Simulation summary

| compound | space group | case | theory | remark | result |
|---|---|---|---|---|---|
| the aqueous equilibrium [Si(OH)4] + C2H5NO2 ⇌ [Si(C2H4NO2)(OH)3] + H2O | - | ligand, in any protonation state: acetohydroxamate | r2SCAN-D4/SMD//B3LYP-D4 with no outer waters | not checked against measurements, and ωB97M-V/SMD's mean absolute error on binding constants is 8.1 log units | log_10 K (25 °C) -1.8 |
| ScAl7N8 | Cm | interstitial W, an ordered alloy | hybrid DFT (HSE06) | - | shortest W–N separation, defect charge +6 1.82 Å; shortest W–N separation, defect charge +5 1.83 Å; shortest W–N separation, defect charge +4 2.01 Å; shortest W–N separation, defect charge +3 2.12 Å; shortest W–N separation, defect charge +2 2.14 Å; shortest W–N separation, defect charge +1 2.26 Å |
| 4H-SiC | #186 | C monovacancy complexed with a Mg dopant on a Si site, on the hexagonal site of Si and the quasi-cubic site of C, net spin 1 μB at charge +1 and 0 μB at charge 0 | r2SCAN + one-dimensional multiphonon theory with HSE06 coupling | near or past the s-wave limit, so it only shows fast capture; such values missed their lab check badly, and real capture can be far faster | direct non-radiative multiphonon capture cross-section for holes at 300 K, defect initially in charge state 0 1.4e-14 cm² |
| In$_2$O$_3$ (amorphous) | - | In atom (bonded to 5 O; to 4 O without the defect; 2.64 Å from the defect) at interstitial H (charge -1; as a hydroxyl; nearest metals In at 2.6 Å, In at 2.7 Å, In at 2.8 Å, In at 2.8 Å and In at 3.1 Å) | DFT (r2SCAN) | not checked against measurements; a learned potential made the glass; it may ionize in a larger cell; metals trap two of the electrons, and in HSE06 such forms are almost never as stable as charge +1; includes a lasting rearrangement of the glass; without the cell's charged background, about 0.2 eV higher per unit of positive charge; with the core hole its sign may differ | initial-state In 1s core-level binding energy shift relative to the In average in the defect-free film 0.02 eV; ΔE$_B$(In 1s, initial state) with respect to the same site in the defect-free cell -0.32 eV |
| surface-fluorinated wurtzite ZnO(10$\bar{1}$0), θ(F) = 11.9 nm⁻² | - | top Zn atom (originally bonded to 4 F and 1 O) carrying 2 CH3 (the surface has 2 F fewer), 1.34 nm² cell | r2SCAN+rVV10 | a state may be metastable; the surface is metastable, as it has a lower form | Zn Bader charge 0.89 e; total Bader charge of the ligands -0.68 e; outward shift of the Zn atom 1.61 Å; no. of Zn-surface bonds left 0.0 |
| single oxygen vacancy flanked by 2 N that substitute for 2 O, near the interface of amorphous HfO$_2$ on amorphous In$_2$O$_3$ | - | 0.6 Å into the amorphous In2O3 from interface 1 | hybrid DFT (HSE06) | one site in one model; one charge is only metastable; includes a wider rearrangement of the stack; this method missed its lab check | ε(0/-1) − E$_{VBM}$, a-In$_2$O$_3$ 4.02 eV; ε(0/-2) − E$_{VBM}$, a-In$_2$O$_3$ 3.40 eV |
| monoclinic-phase (001) HfO$_2$ on top of a-SiO$_2$ | - | O atom (bonded to 1 Si at 1.71 Å and 2 Hf at 2.11 to 2.14 Å; 2.1 Å from the defect's centre; at the interface) at an O vacancy (charge -2; 0.2 Å into the monoclinic HfO2 from the interface) in a stack | hybrid DFT (HSE06) | one small model of the interface | net charge on O from ground-state IAO population analysis -0.82 e |
| 2H-MoTe$_2$ | #194 | P dopant on a Mo site | hybrid DFT (HSE06) | this method missed its lab check on levels | emission linewidth at 300 K for hole capture by the -1 charge state 0.17 eV |
| BH(CO)⁺ + H dissociation pathway of isolated BH$_2$(CO)⁺ | - | - | ωB97M-V//ωB97X-D3(BJ) | not checked against measurements | dissociation energy at 0 K 4.44 eV |
| V-doped 2H-MoSe$_2$ (P63/mmc, 12.5% of Mo sites substituted, 2.0×10²¹ cm⁻³) | - | bulk layered crystal, periodic array of neutral dopants, at the undoped r2SCAN+rVV10 lattice, no spin-orbit coupling | r2SCAN on r2SCAN+rVV10 geometries | not checked against measurements | M$_{tot}$ per dopant 0.55 μB; magnetisation projected onto the V atom 0.44 μB; contribution of V's neighbours to the magnetic moment -0.08 μB |
| pair of neutral Mn and Ru atoms in vacuum | - | lowest electronic state found, spin-unrestricted | scalar-relativistic Hartree-Fock | unlike r2SCAN's | N$_α$ − N$_β$ at R = 0.5 Å 3; N$_α$ − N$_β$ at R = 0.6 Å 5; N$_α$ − N$_β$ at R = 1.3 Å 1; N$_α$ − N$_β$ at R = 1.4 Å 3; N$_α$ − N$_β$ at R = 1.5 Å 3 |
| dissociation of adsorbed SiH$_2$N(CH$_3$)$_2$ to adsorbed N(CH$_3$)$_2$ and SiH$_2$ on Si-terminated HfSi(210) (lattice constants b < c < a) | - | - | r2SCAN+rVV10//rev-vdW-DF2 | the same calculation in rev-vdW-DF2 missed its lab check | activation barrier relative to the adsorbed reactant 1.03 eV |